OH/Al3Ti(110) adlayer system with Al termination, surface cell area 1.4 nm² by RPBE//rev-vdW-DF2 (remark: not checked against measurements; the surface itself rearranges) → integral formation energy per adsorbate at 10.7 nm⁻², H2O(g)/H2(g) references -1.00 eV, integral formation energy per adsorbate at 12.9 nm⁻², H2O(g)/H2(g) references -1.00 eV, integral formation energy per adsorbate at 15.0 nm⁻², H2O(g)/H2(g) references -0.91 eV